First-principles data

Formula, Space group, System, Method, Remark, Result
AlBe4Co, F-43m, "V(Co)⁰ center, supercell of 48 atoms", r²SCAN, -, mean outward relaxation of the nearest neighbours around the defect 0.031 Å; greatest distance moved by any host atom 0.047 Å
VCu5Al2, Pmmm, "neutral Al vacancy (site 2 of 2), 32-atom cell", r²SCAN, -, mean outward relaxation of the nearest neighbours around the defect -0.214 Å; greatest distance moved by any host atom 0.234 Å
Mn2PtTi, P4/mmm, "V(Pt)⁰ center, supercell of 32 atoms", r²SCAN, -, mean outward relaxation of the nearest neighbours around the defect 0.013 Å; greatest distance moved by any host atom 0.033 Å
Na2O2Sr, P-3m1, "V(Na)⁰ center, supercell of 45 atoms", r²SCAN, -, mean outward relaxation of the nearest neighbours around the defect -0.019 Å; greatest distance moved by any host atom 0.270 Å
Pd5Ti2, P-1, "V(Pd)⁰ center (next to 9 Pd and 3 Ti), supercell of 28 atoms", r²SCAN, -, mean outward relaxation of the nearest neighbours around the defect -0.051 Å; greatest distance moved by any host atom 0.132 Å
AsMo2S2, P-1, "V(As)⁰ center, supercell of 30 atoms", r²SCAN, -, mean outward relaxation of the nearest neighbours around the defect 0.061 Å; greatest distance moved by any host atom 0.123 Å
CrRu2Co, P4/mmm, "neutral Ru-on-Co antisite, 32-atom cell", r²SCAN, doubtful, mean outward relaxation of the nearest neighbours around the defect 0.024 Å; greatest distance moved by any host atom 0.040 Å
IrTiV2, F-43m, "Ti(V)⁰ center (next to 4 Ti and 4 V), supercell of 32 atoms", r²SCAN, -, mean outward relaxation of the nearest neighbours around the defect 0.042 Å; greatest distance moved by any host atom 0.046 Å
Au2GaPdSc4, R-3m, "Pd(Sc)⁰ center (14-fold site), supercell of 32 atoms", r²SCAN, -, mean outward relaxation of the nearest neighbours around the defect -0.009 Å; greatest distance moved by any host atom 0.298 Å
CdZn3O4, R-3m, "neutral Zn vacancy (site 1 of 2), 32-atom cell", r²SCAN, -, mean outward relaxation of the nearest neighbours around the defect 0.136 Å; greatest distance moved by any host atom 0.136 Å
In5NP4, Cm, "V(In)⁰ center (site 2 of 5), supercell of 30 atoms", r²SCAN, -, mean outward relaxation of the nearest neighbours around the defect -0.261 Å; greatest distance moved by any host atom 0.276 Å
C15 Mo2Zr, -, "V(Zr)⁰ center, supercell of 24 atoms", r²SCAN, -, mean outward relaxation of the nearest neighbours around the defect -0.012 Å; greatest distance moved by any host atom 0.018 Å
WCr2PtN, P4/mmm, "neutral Pt vacancy, 40-atom cell", GGA-PBEsol, -, mean outward relaxation of the nearest neighbours around the defect -0.154 Å
Ir4Pt5, I4/mmm, "V(Pt)⁰ center (next to 4 Ir and 8 Pt), supercell of 27 atoms", r²SCAN, -, mean outward relaxation of the nearest neighbours around the defect -0.057 Å; greatest distance moved by any host atom 0.089 Å
Ba5LaO6, C2/m, "V(Ba)⁰ center (site 2 of 3), supercell of 36 atoms", r²SCAN, -, mean outward relaxation of the nearest neighbours around the defect 0.218 Å; greatest distance moved by any host atom 0.304 Å
NbO8TaV2, Cmm2, "Vac(O)⁰ center (site 1 of 4), supercell of 24 atoms", r²SCAN, -, mean outward relaxation of the nearest neighbours around the defect 0.095 Å; greatest distance moved by any host atom 0.224 Å
Ge2IrNi3, Pmc2_1, "V(Ge)⁰ center (next to 4 Ir and 5 Ni), supercell of 24 atoms", r²SCAN, -, mean outward relaxation of the nearest neighbours around the defect -0.064 Å; greatest distance moved by any host atom 0.197 Å
CrRu4Ti3, P4/mmm, "V(Cr)⁰ center, supercell of 32 atoms", GGA-PBEsol, -, mean outward relaxation of the nearest neighbours around the defect -0.045 Å; greatest distance moved by any host atom 0.112 Å
Hf2Se10TiV2, P-3m1, "Ti(Hf)⁰ center, supercell of 45 atoms", rVV10, -, mean outward relaxation of the nearest neighbours around the defect -0.074 Å; greatest distance moved by any host atom 0.076 Å
NbSn5, Pmma, "neutral Nb-on-Sn antisite (10-fold site), 24-atom cell", r²SCAN, -, mean outward relaxation of the nearest neighbours around the defect -0.200 Å; greatest distance moved by any host atom 0.329 Å
B3GaN2P2, Cm, "V(P)⁰ center (next to 2 B), supercell of 32 atoms", r2SCAN+rVV10, doubtful: the result may have an error that comes from the set-up or the analysis, mean outward relaxation of the nearest neighbours around the defect 0.133 Å
GaIn5P6, C2, "V(P)⁰ center (site 1 of 3), supercell of 36 atoms", r²SCAN, -, mean outward relaxation of the nearest neighbours around the defect -0.296 Å; greatest distance moved by any host atom 0.432 Å
CrRh7, Fm-3m, "V(Cr)⁰ center, supercell of 32 atoms", r²SCAN, -, mean outward relaxation of the nearest neighbours around the defect -0.007 Å; greatest distance moved by any host atom 0.007 Å
BLa2Pd4Rh2, P4/mmm, "V(Rh)⁰ center, supercell of 36 atoms", r²SCAN, -, mean outward relaxation of the nearest neighbours around the defect -0.018 Å; greatest distance moved by any host atom 0.095 Å
Ti2MoSi2, P4/mbm, "neutral Ti-on-Mo antisite, 40-atom cell", r²SCAN, -, mean outward relaxation of the nearest neighbours around the defect 0.004 Å; greatest distance moved by any host atom 0.022 Å
Hf2S3Se3Sn, P3m1, "Se(S)⁰ center (site 1 of 3), supercell of 63 atoms", r2SCAN+D3(BJ), -, mean outward relaxation of the nearest neighbours around the defect 0.032 Å; greatest distance moved by any host atom 0.032 Å
Zn8SeTe7, Cm, "neutral Te vacancy (site 2 of 5), 32-atom cell", r²SCAN, -, mean outward relaxation of the nearest neighbours around the defect -0.109 Å; greatest distance moved by any host atom 1.317 Å
Ru4Ti5W, P4/mmm, "Ti(W)⁰ center, supercell of 40 atoms", r²SCAN, -, mean outward relaxation of the nearest neighbours around the defect 0.013 Å; greatest distance moved by any host atom 0.028 Å
Pt3S2Se2Te2, P3m1, "neutral Te-on-Pt antisite (next to 3 S and 3 Se), 36-atom cell", r2SCAN+D3(BJ), -, mean outward relaxation of the nearest neighbours around the defect 0.225 Å; greatest distance moved by any host atom 0.281 Å
MgZr4Cu, P4/mmm, "neutral Cu vacancy, 24-atom cell", r²SCAN, -, mean outward relaxation of the nearest neighbours around the defect -0.042 Å; greatest distance moved by any host atom 0.078 Å
Mg4N8Nb3Zr, R-3m, "Zr(Mg)⁰ center (site 1 of 2), supercell of 32 atoms", r²SCAN, -, mean outward relaxation of the nearest neighbours around the defect 0.004 Å; greatest distance moved by any host atom 0.030 Å
Ti2Ir2NiCuGa2, P-4m2, "neutral Ti-on-Cu antisite, 32-atom cell", r²SCAN, -, mean outward relaxation of the nearest neighbours around the defect 0.042 Å; greatest distance moved by any host atom 0.051 Å